First-principles data

We ran HSE06 on r²SCAN geometries on an O atom (bonded to 2 In and 1 Zn; 3.13 Å from the defect) at an O vacancy with one H 4.2 Å away (charge -1; as H on metal; the missing O was bonded to 2 In and 1 Zn; the metals nearest to the vacant site are In at 1.6 Å, In at 1.8 Å, Zn at 2.2 Å, Zn at 2.6 Å and In at 3.4 Å) in low-density amorphous structure of InGaZnO₄ at 5.24 grams per cubic centimetre (remark: such values missed their lab check; a learned potential made the glass; metals trap two of the electrons, and in HSE06 such forms are almost never as stable as charge +1) and found that its quadrupole coupling C_Q of ¹⁷O is 5.77 MHz.
We ran HSE06 on r²SCAN geometries on an O atom (bonded to 2 Ga and 1 Zn; 3.53 Å from the defect) at interstitial H (charge +1; as a hydroxyl; nearest metals Ga at 2.4 Å, Zn at 2.6 Å, Ga at 3.2 Å, Zn at 3.4 Å and Zn at 3.6 Å) in non-crystalline Ga-Zn oxide of metal composition Ga:Zn = 1:1 (remark: such values missed their lab check; a learned potential made the glass; includes a lasting rearrangement of the glass) and found that its quadrupole coupling C_Q of ¹⁷O is 4.30 MHz.
We ran DFT (r2SCAN) on an O atom (bonded to 3 Ga at 1.83 to 2.30 Å) in non-crystalline In-Ga oxide of metal composition In:Ga = 1:5 (defect-free, quenched sample 6) (remark: such values missed their lab check; a learned potential made the glass) and found that its quadrupole coupling C_Q of ¹⁷O is 5.56 MHz and its field-gradient asymmetry η is 0.32.
We ran HSE06 on r²SCAN geometries on an O atom (bonded to 3 Ga; to 2 Ga and 1 Zn without the defect; 3.62 Å from the defect) at an O vacancy (charge +2; the missing O was bonded to 2 Ga and 1 Zn; nearest metals Zn at 1.7 Å, Ga at 2.2 Å, Ga at 2.6 Å, Ga at 3.1 Å and Zn at 3.1 Å) in amorphous Ga-Zn oxide (Ga:Zn = 2:1) (remark: such values missed their lab check; a learned potential made the glass; includes a lasting rearrangement of the glass) and found that its quadrupole coupling C_Q of ¹⁷O is 5.73 MHz.
We ran LAK on r²SCAN geometries on an O atom (bonded to 4 In; 3.86 Å from the defect) at an O vacancy (charge 0; the missing O was bonded to 4 In; nearest metals In at 1.7 Å, In at 2.3 Å, In at 2.6 Å, In at 2.7 Å and Ga at 2.9 Å) in non-crystalline In-Ga oxide of metal composition In:Ga = 3:1 (remark: such values missed their lab check; a learned potential made the glass; it may ionize in a larger cell) and found that its quadrupole coupling C_Q of ¹⁷O is 2.78 MHz.
We ran HSE06 on r²SCAN geometries on an O atom (bonded to 4 In at 2.05 to 2.23 Å) in amorphous In-Zn oxide (In:Zn = 2:1) (defect-free, quenched sample 8) (remark: such values missed their lab check; a learned potential made the glass; the sign means little, as η is near 1) and found that its quadrupole coupling C_Q of ¹⁷O is 1.95 MHz.
We ran HSE06 on r²SCAN geometries on an O atom (bonded to 4 In; to 3 In without the defect; 2.60 Å from the defect) at an O vacancy holding one H (charge -1; as H on metal; the missing O was bonded to 2 In and 1 Ga; nearest metals Ga at 1.6 Å, In at 1.9 Å, In at 2.4 Å, In at 3.1 Å and Ga at 3.1 Å) in non-crystalline In-Ga oxide of metal composition In:Ga = 2:1 (remark: such values missed their lab check; a learned potential made the glass; metals trap two of the electrons, and in HSE06 such forms are almost never as stable as charge +1) and found that its quadrupole coupling C_Q of ¹⁷O is 5.56 MHz.
We ran HSE06 on r²SCAN geometries on an O atom (bonded to 4 Zn; 2.20 Å from the defect) at interstitial H (charge +1; as a hydroxyl; nearest metals Zn at 2.3 Å, Zn at 2.5 Å, Zn at 2.5 Å, Zn at 2.6 Å and Zn at 2.7 Å) in non-crystalline Ga-Zn oxide of metal composition Ga:Zn = 1:5 (remark: such values missed their lab check; a learned potential made the glass) and found that its quadrupole coupling C_Q of ¹⁷O is -1.70 MHz.
We ran DFT (r2SCAN) on an O atom (bonded to 3 In and 1 Zn; 3.54 Å from the defect) at an O vacancy holding two H (charge 0; as two H on metals; the missing O was bonded to 3 In; nearest metals In at 2.0 Å, In at 2.1 Å, In at 2.2 Å, In at 3.3 Å and Zn at 3.3 Å) in non-crystalline In-Zn oxide of metal composition In:Zn = 5:1 (remark: such values missed their lab check; a learned potential made the glass) and found that its quadrupole coupling C_Q of ¹⁷O is -1.91 MHz and its field-gradient asymmetry η is 0.34.
When an O atom (bonded to 2 In and 2 Ga; 2.64 Å from the defect) at an O vacancy (charge +2; the missing O was bonded to 3 Ga; nearest metals Ga at 1.8 Å, Ga at 2.1 Å, Ga at 2.8 Å, In at 3.1 Å and Ga at 3.5 Å) in non-crystalline In-Ga oxide of metal composition In:Ga = 1:2 is calculated with HSE06 on r²SCAN geometries (remark: such values missed their lab check; a learned potential made the glass), the quadrupole coupling C_Q of ¹⁷O is 2.23 MHz.
When an O atom (bonded to 2 In and 1 Ga; 3.45 Å from the defect) at an O vacancy (charge +2; the missing O was bonded to 3 Ga; nearest metals Ga at 1.7 Å, Ga at 2.3 Å, Ga at 2.3 Å, Ga at 3.4 Å and Ga at 3.6 Å) in non-crystalline In–Ga–Zn oxide with [In]:[Ga]:[Zn] = 1:4:1 is calculated with HSE06 on r²SCAN geometries (remark: such values missed their lab check; a learned potential made the glass; the sign means little, as η is near 1), the quadrupole coupling C_Q of ¹⁷O is 4.73 MHz.
We ran DFT (r2SCAN) on an O atom (bonded to 1 In and 3 Zn; 2.76 Å from the defect) at an O vacancy holding one H (charge +1; as H on metal; the missing O was bonded to 2 In and 2 Zn; nearest metals Zn at 1.9 Å, In at 2.1 Å, In at 2.2 Å, Zn at 2.7 Å and Zn at 3.4 Å) in non-crystalline In-Zn oxide of metal composition In:Zn = 1:2 (remark: such values missed their lab check; a learned potential made the glass; includes a lasting rearrangement of the glass; the sign means little, as η is near 1) and found that its quadrupole coupling C_Q of ¹⁷O is -1.50 MHz and its field-gradient asymmetry η is 0.94.
When an O atom (bonded to 3 Ga; 2.05 Å from the defect) at an O vacancy holding two H (charge 0; as two H on metals; the missing O was bonded to 3 Ga; nearest metals Ga at 1.7 Å, Ga at 1.9 Å, Ga at 2.1 Å, Zn at 2.9 Å and Ga at 3.0 Å) in amorphous Ga-Zn oxide (Ga:Zn = 5:1) is calculated with HSE06 on r²SCAN geometries (remark: such values missed their lab check; a learned potential made the glass), the quadrupole coupling C_Q of ¹⁷O is 5.67 MHz.
We ran DFT (r2SCAN) on an O atom (bonded to 2 In, 1 Ga and 1 Zn; 3.83 Å from the defect) at an O vacancy (charge +2; the missing O was bonded to 1 In, 1 Ga and 2 Zn; nearest metals Ga at 2.3 Å, Zn at 2.3 Å, Zn at 2.5 Å, In at 2.6 Å and Zn at 3.1 Å) in non-crystalline In–Ga–Zn oxide with [In]:[Ga]:[Zn] = 3:2:1 (remark: such values missed their lab check; a learned potential made the glass) and found that its quadrupole coupling C_Q of ¹⁷O is 2.15 MHz and its field-gradient asymmetry η is 0.29.
When an O atom (bonded to 3 In and 1 Ga; 3.08 Å from the defect) at an O vacancy (charge 0; the missing O was bonded to 3 In and 1 Zn; nearest metals In at 2.0 Å, In at 2.1 Å, Zn at 2.5 Å, In at 2.7 Å and Zn at 2.9 Å) in non-crystalline In–Ga–Zn oxide with [In]:[Ga]:[Zn] = 3:1:1 is calculated with LAK on r²SCAN geometries (remark: such values missed their lab check; a learned potential made the glass; it may ionize in a larger cell), the quadrupole coupling C_Q of ¹⁷O is -1.19 MHz.
We ran HSE06 on r²SCAN geometries on an O atom (bonded to 1 In, 2 Ga and 1 Zn at 1.94 to 2.10 Å) (the lower in coupling of 2 such) in non-crystalline In–Ga–Zn oxide with [In]:[Ga]:[Zn] = 1:2:1 (defect-free, quenched sample 8) (remark: such values missed their lab check; a learned potential made the glass) and found that its quadrupole coupling C_Q of ¹⁷O is -2.65 MHz.
We ran HSE06 on r²SCAN geometries on an O atom (bonded to 3 Ga; 2.24 Å from the defect) at an O vacancy holding one H (charge +1; as H on metal; the missing O was bonded to 1 In and 2 Ga; nearest metals Ga at 1.6 Å, In at 2.5 Å, Ga at 2.8 Å, Ga at 2.8 Å and In at 3.2 Å) in non-crystalline In–Ga–Zn oxide with [In]:[Ga]:[Zn] = 2:3:1 (remark: such values missed their lab check; a learned potential made the glass; includes a lasting rearrangement of the glass) and found that its quadrupole coupling C_Q of ¹⁷O is 5.35 MHz.
We ran HSE06 on r²SCAN geometries on an O atom (bonded to 1 Ga and 2 Zn at 1.84 to 2.03 Å) in non-crystalline Ga-Zn oxide of metal composition Ga:Zn = 1:2 (defect-free, quenched sample 6) (remark: such values missed their lab check; a learned potential made the glass) and found that its quadrupole coupling C_Q of ¹⁷O is 4.09 MHz.
We ran HSE06 on r²SCAN geometries on an O atom (bonded to 1 In and 3 Zn; 3.63 Å from the defect) at an O vacancy (charge 0; the missing O was bonded to 2 In and 1 Zn; nearest metals In at 2.0 Å, In at 2.1 Å, Zn at 2.6 Å, Zn at 2.8 Å and Zn at 3.4 Å) in non-crystalline In-Zn oxide of metal composition In:Zn = 1:3 (remark: such values missed their lab check; a learned potential made the glass; it may ionize in a larger cell; the sign means little, as η is near 1) and found that its quadrupole coupling C_Q of ¹⁷O is 2.84 MHz.
When an O atom (bonded to 1 Ga and 3 Zn; 3.68 Å from the defect) at interstitial H (charge -1; as a hydroxyl; nearest metals Zn at 2.3 Å, Zn at 2.4 Å, Ga at 2.6 Å, In at 2.6 Å and In at 3.0 Å) in amorphous In-Ga-Zn oxide (In:Ga:Zn = 1:3:2) is calculated with LAK on r²SCAN geometries (remark: such values missed their lab check; a learned potential made the glass; metals trap two of the electrons, and in HSE06 such forms are almost never as stable as charge +1), the quadrupole coupling C_Q of ¹⁷O is -2.84 MHz.
When an O atom (bonded to 1 In and 3 Zn; 3.26 Å from the defect) at interstitial H (charge +1; as a hydroxyl; nearest metals Zn at 2.4 Å, Zn at 2.5 Å, Zn at 2.5 Å, Zn at 2.6 Å and Zn at 2.6 Å) in non-crystalline In-Zn oxide of metal composition In:Zn = 1:5 is calculated with LAK on r²SCAN geometries (remark: such values missed their lab check; a learned potential made the glass; includes a lasting rearrangement of the glass), the quadrupole coupling C_Q of ¹⁷O is -2.77 MHz.
When an O atom (bonded to 4 In; 2.76 Å from the defect) at an O vacancy holding one H (charge +1; as H on metal; the missing O was bonded to 4 In; nearest metals In at 2.0 Å, In at 2.3 Å, In at 2.4 Å, In at 2.8 Å and In at 4.0 Å) in In₂O₃ in the amorphous state is calculated with LAK on r²SCAN geometries (remark: such values missed their lab check; a learned potential made the glass), the quadrupole coupling C_Q of ¹⁷O is 4.63 MHz.
We ran HSE06 on r²SCAN geometries on an O atom (bonded to 4 In; 3.68 Å from the defect) at interstitial H (charge -1; as H on metal; nearest metals In at 1.9 Å, In at 2.2 Å, Ga at 2.9 Å, Zn at 2.9 Å and In at 3.1 Å) in non-crystalline In–Ga–Zn oxide with [In]:[Ga]:[Zn] = 10:1:1 (remark: such values missed their lab check; a learned potential made the glass; usually not the lowest form at this charge) and found that its quadrupole coupling C_Q of ¹⁷O is 1.11 MHz.
When an O atom (bonded to 2 In and 1 Zn; 3.75 Å from the defect) at an O vacancy holding two H (charge +2; as one H on metal and a hydroxyl; the missing O was bonded to 4 In; nearest metals In at 2.2 Å, In at 2.2 Å, In at 2.5 Å, Zn at 3.0 Å and In at 3.1 Å) in non-crystalline In–Ga–Zn oxide with [In]:[Ga]:[Zn] = 2:1:3 is calculated with HSE06 on r²SCAN geometries (remark: such values missed their lab check; a learned potential made the glass; includes a lasting rearrangement of the glass), the quadrupole coupling C_Q of ¹⁷O is -3.99 MHz.